According to r²SCAN, N on S's site next to W on Mo's site in 2H-MoS2 [P63/mmc] (2H polytype, at the measured lattice, charge -1) has a Bader charge of S (mean over 2 atoms 4.0 Å from the defect's centre) of -0.65 e and a Bader charge of Mo (one atom 4.1 Å from the defect's centre) of 1.24 e.